First-principles data

Formula  System  Method  Remark  Result
Ge (Fd-3m) with Sb on 0.463% of the Ge sites (2.0×10²⁰ cm⁻³)  periodic array of neutral dopants, at the undoped r2SCAN lattice, no spin-orbit coupling, conduction band edge taken at L  r2SCAN meta-GGA  not checked against measurements; the sampled k-points may miss some valleys  height of the Fermi level above the conduction band bottom 0.210 eV
P42/mnm phase of SnO2 containing 1.7×10²¹ tungsten atoms per cm³ in place of 6.25% of its tin atoms  periodically repeated neutral dopants, lattice constants fixed at the undoped r2SCAN values, no SOC  r2SCAN meta-GGA  not checked against measurements; dopant states pin the Fermi level, so the carrier count is an estimate  height of the Fermi level above the conduction band bottom for rigid-band doping of the pure crystal to the same free-electron density 1.149 eV; rigid-band DOS at E_F of the host at the same n-type carrier concentration 1.5e+21 per eV per cm³
In2O3 (Ia-3) with Si on 3.12% of the In sites (9.5×10²⁰ cm⁻³)  periodic array of neutral dopants, site beside 6 O, at the undoped r2SCAN lattice, site symmetry -3, no spin-orbit coupling  TASK on r2SCAN geometries  not checked against measurements; another form is close in energy, and other methods may prefer it  height of the Fermi level above the conduction band bottom for rigid-band doping of the pure crystal to the same free-electron density 1.110 eV; rigid-band DOS at E_F of the host at the same n-type carrier concentration 1.6e+21 per eV per cm³
4H-SiC (P63mc) with a substitutional P concentration of 3.0×10²¹/cm³ (6.25% of Si lattice sites)  ordered neutral k-site dopants, 4 C neighbors, undoped-host lattice (r2SCAN), site sym. 3m, w/o SOC  r2SCAN meta-GGA  not checked against measurements; another form is close in energy, and other methods may prefer it  Fermi energy above the conduction band edge for jellium doping of the pure host to the same electron density 0.546 eV
4H-SiC (P63mc) with a substitutional Sb concentration of 3.0×10²¹/cm³ (6.25% of Si lattice sites)  ordered neutral k-site dopants, 4 C neighbors, undoped-host lattice (r2SCAN), site sym. 3m, w/o SOC  HSE06 on r2SCAN geometries  not checked against measurements; another form is close in energy, and other methods may prefer it  Fermi energy above the conduction band edge for jellium doping of the pure host to the same electron density 0.561 eV
GaN (P63mc) with S on 2.08% of the N sites (9.2×10²⁰ cm⁻³)  periodic array of neutral dopants, at the undoped r2SCAN lattice, no spin-orbit coupling  TASK on r2SCAN geometries  not checked against measurements  Fermi energy above the conduction band edge for jellium doping of the pure host to the same electron density 1.161 eV
Zn-site-doped ZnO (P63mc, [Nb]/([Nb]+[Zn]) = 2.78%, N_Nb = 1.2×10²¹ cm⁻³)  periodic array of neutral dopants, at the undoped r2SCAN lattice, site symmetry m, no spin-orbit coupling  TASK on r2SCAN geometries  not checked against measurements; another form is close in energy, and other methods may prefer it  height of the Fermi level above the conduction band bottom 1.126 eV
silicon (space group Fd-3m) substitutionally doped with tellurium to 7.7×10²⁰ atoms/cm³ (1.56 atomic percent)  periodically repeated neutral dopants, lattice constants fixed at the undoped r2SCAN values, no SOC  r2SCAN meta-GGA  not checked against measurements  Fermi energy above the conduction band edge for jellium doping of the pure host to the same electron density 0.349 eV
tellurium-doped GaAs (F-43m) with a dopant concentration of 3.4×10²⁰ atoms/cm³ (1.56% of the arsenic replaced)  periodically repeated neutral dopants, lattice constants fixed at the undoped r2SCAN values, no SOC  r2SCAN meta-GGA  not checked against measurements; the sampled k-points may miss some valleys  height of the Fermi level above the conduction band bottom 0.611 eV
InGaZnO4 (R3m) with Ti on 6.25% of the Ga sites (7.7×10²⁰ cm⁻³)  crystal with Ga and Zn in separate layers, periodic array of neutral dopants, at the undoped r2SCAN lattice, no spin-orbit coupling  r2SCAN meta-GGA  not checked against measurements  height of the Fermi level above the conduction band bottom for rigid-band doping of the pure crystal to the same free-electron density 1.000 eV; rigid-band DOS at E_F of the host at the same n-type carrier concentration 1.5e+21 per eV per cm³
Fd-3m Si with [Bi_Si] = 1.5×10²¹ cm⁻³ (3.12% of lattice sites)  periodically repeated neutral dopants, lattice constants fixed at the undoped r2SCAN values, no SOC  HSE06 on r2SCAN geometries  not checked against measurements  Fermi energy above the conduction band edge for jellium doping of the pure host to the same electron density 0.363 eV
bismuth-doped SiGe (F-43m) with a dopant concentration of 7.3×10²⁰ atoms/cm³ (3.12% of the germanium replaced)  neutral dopants arranged periodically in an ordered alloy, fixed undoped r2SCAN cell, without spin-orbit interaction  HSE06 on r2SCAN geometries  not checked against measurements  Fermi energy above the conduction band edge for jellium doping of the pure host to the same electron density 0.244 eV
Ge (Fd-3m) with As on 0.463% of the Ge sites (2.0×10²⁰ cm⁻³)  periodic array of neutral dopants, at the undoped r2SCAN lattice, no spin-orbit coupling, conduction band edge taken at L  LAK on r2SCAN geometries  not checked against measurements  height of the Fermi level above the conduction band bottom for rigid-band doping of the pure crystal to the same free-electron density 0.194 eV; rigid-band DOS at E_F of the host at the same n-type carrier concentration 1.6e+21 per eV per cm³
heavily phosphorus-doped 3C-SiC (F-43m, doping concentration 1.8×10²¹ cm⁻³, 3.7% C-site substitution)  periodically repeated neutral dopants, lattice constants fixed at the undoped r2SCAN values, no SOC  LAK on r2SCAN geometries  not checked against measurements  height of the Fermi level above the conduction band bottom for rigid-band doping of the pure crystal to the same free-electron density 0.694 eV; rigid-band DOS at E_F of the host at the same n-type carrier concentration 4.4e+21 per eV per cm³
Ge (Fd-3m) with P on 0.781% of the Ge sites (3.4×10²⁰ cm⁻³)  periodic array of neutral dopants, at the undoped r2SCAN lattice, no spin-orbit coupling, conduction band edge taken at L  r2SCAN meta-GGA  not checked against measurements; the sampled k-points may miss some valleys  Fermi energy above the conduction band edge for jellium doping of the pure host to the same electron density 0.291 eV
heavily phosphorus-doped 3C-SiC (F-43m, doping concentration 1.5×10²¹ cm⁻³, 3.12% C-site substitution)  periodically repeated neutral dopants, lattice constants fixed at the undoped r2SCAN values, no SOC  LAK on r2SCAN geometries  not checked against measurements  Fermi energy above the conduction band edge for jellium doping of the pure host to the same electron density 0.631 eV
silicon (space group Fd-3m) substitutionally doped with arsenic to 3.9×10²⁰ atoms/cm³ (0.781 atomic percent)  periodically repeated neutral dopants, lattice constants fixed at the undoped r2SCAN values, no SOC  TASK on r2SCAN geometries  not checked against measurements  height of the Fermi level above the conduction band bottom for rigid-band doping of the pure crystal to the same free-electron density 0.168 eV; rigid-band DOS at E_F of the host at the same n-type carrier concentration 4e+21 per eV per cm³
Sn-doped In2O3 (Ia-3, 4.8×10²⁰ cm⁻³, 1.56% of In sites substituted)  dopants: neutral and periodic, site neighbors: 6 O, lattice: undoped r2SCAN, site symmetry: -3, SOC: off  r2SCAN meta-GGA  not checked against measurements; another form is close in energy, and other methods may prefer it  height of the Fermi level above the conduction band bottom 0.844 eV
SiGe (F-43m) with Sb on 3.7% of the Si sites (8.7×10²⁰ cm⁻³)  ordered alloy, periodic array of neutral dopants, at the undoped r2SCAN lattice, no spin-orbit coupling  LAK on r2SCAN geometries  not checked against measurements  Fermi energy above the conduction band edge for jellium doping of the pure host to the same electron density 0.252 eV
P42/mnm phase of SnO2 containing 1.7×10²¹ antimony atoms per cm³ in place of 6.25% of its tin atoms  periodically repeated neutral dopants, lattice constants fixed at the undoped r2SCAN values, no SOC  LAK on r2SCAN geometries  not checked against measurements  Fermi energy above the conduction band edge for jellium doping of the pure host to the same electron density 1.542 eV
heavily phosphorus-doped 3C-SiC (F-43m, doping concentration 3.0×10²¹ cm⁻³, 6.25% C-site substitution)  periodically repeated neutral dopants, lattice constants fixed at the undoped r2SCAN values, no SOC  TASK on r2SCAN geometries  not checked against measurements  height of the Fermi level above the conduction band bottom for rigid-band doping of the pure crystal to the same free-electron density 1.031 eV; rigid-band DOS at E_F of the host at the same n-type carrier concentration 5.2e+21 per eV per cm³
β-Ga2O3 (C2/m) with Ta on 2.5% of the Ga sites (9.5×10²⁰ cm⁻³)  periodic array of neutral dopants, site beside 6 O, at the undoped r2SCAN lattice, no spin-orbit coupling  LAK on r2SCAN geometries  not checked against measurements  height of the Fermi level above the conduction band bottom 1.062 eV
SnO2 (P42/mnm) with H on 3.12% of the O sites (1.7×10²¹ cm⁻³)  periodic array of neutral dopants, at the undoped r2SCAN lattice, no spin-orbit coupling  TASK on r2SCAN geometries  not checked against measurements  Fermi energy above the conduction band edge for jellium doping of the pure host to the same electron density 1.505 eV
rhombohedral (R3m) InGaZnO4 in which 6.25% of the Zn is replaced by Sb ([Sb] = 7.7×10²⁰ cm⁻³)  crystal with separate Ga and Zn layers, neutral dopants in a periodic supercell, undoped r2SCAN lattice parameters, C_s site symmetry, without SOC  LAK on r2SCAN geometries  not checked against measurements  Fermi energy above the conduction band edge for jellium doping of the pure host to the same electron density 0.973 eV
heavily sulfur-doped InAs (F-43m, 1.1×10²¹ dopant atoms/cm³ on 6.25% of the arsenic sites)  periodic dopant array, charge state q = 0, cell fixed to the undoped r2SCAN+rVV10 lattice, no SOC  HSE06 on r2SCAN geometries  not checked against measurements; the sampled k-points may miss some valleys  height of the Fermi level above the conduction band bottom 1.500 eV
4H-SiC (P63mc) with a substitutional Sb concentration of 1.3×10²¹/cm³ (2.78% of Si lattice sites)  ordered neutral k-site dopants, 4 C neighbors, undoped-host lattice (r2SCAN), site sym. 3m, w/o SOC  LAK on r2SCAN geometries  not checked against measurements; another form is close in energy, and other methods may prefer it  Fermi energy above the conduction band edge for jellium doping of the pure host to the same electron density 0.372 eV
Zn-site-doped ZnO (P63mc, [Ga]/([Ga]+[Zn]) = 6.25%, N_Ga = 2.6×10²¹ cm⁻³)  periodically repeated neutral dopants, lattice constants fixed at the undoped r2SCAN values, no SOC  HSE06 on r2SCAN geometries  not checked against measurements  height of the Fermi level above the conduction band bottom for rigid-band doping of the pure crystal to the same free-electron density 1.760 eV; rigid-band DOS at E_F of the host at the same n-type carrier concentration 3.1e+21 per eV per cm³
InAs (F-43m) with Sn on 3.7% of the In sites (6.6×10²⁰ cm⁻³)  periodic array of neutral dopants, at the undoped r2SCAN+rVV10 lattice, no spin-orbit coupling  HSE06 on r2SCAN geometries  not checked against measurements; the Fermi level is uncertain; the sampled k-points may miss some valleys  height of the Fermi level above the conduction band bottom 1.427 eV
tellurium-doped GaAs (F-43m) with a dopant concentration of 8.1×10²⁰ atoms/cm³ (3.7% of the arsenic replaced)  periodically repeated neutral dopants, lattice constants fixed at the undoped r2SCAN values, no SOC  TASK on r2SCAN geometries  not checked against measurements; the sampled k-points may miss some valleys  Fermi energy above the conduction band edge for jellium doping of the pure host to the same electron density 0.686 eV
GaAs (F-43m) with S on 1.56% of the As sites (3.4×10²⁰ cm⁻³)  periodic array of neutral dopants, at the undoped r2SCAN lattice, no spin-orbit coupling  r2SCAN meta-GGA  not checked against measurements  height of the Fermi level above the conduction band bottom for rigid-band doping of the pure crystal to the same free-electron density 0.624 eV; rigid-band DOS at E_F of the host at the same n-type carrier concentration 2.4e+21 per eV per cm³
heavily sulfur-doped GaAs (F-43m, 1.4×10²¹ dopant atoms/cm³ on 6.25% of the arsenic sites)  periodically repeated neutral dopants, lattice constants fixed at the undoped r2SCAN values, no SOC  r2SCAN meta-GGA  not checked against measurements; the Fermi level is uncertain; the sampled k-points may miss some valleys  height of the Fermi level above the conduction band bottom 0.958 eV
Si-doped In2O3 (Ia-3, 6.25% of In sites substituted, 1.9×10²¹ cm⁻³)  dopants: neutral and periodic, site neighbors: 6 O, lattice: undoped r2SCAN, site symmetry: -3, SOC: off  TASK on r2SCAN geometries  not checked against measurements; another form is close in energy, and other methods may prefer it  Fermi energy above the conduction band edge for jellium doping of the pure host to the same electron density 1.611 eV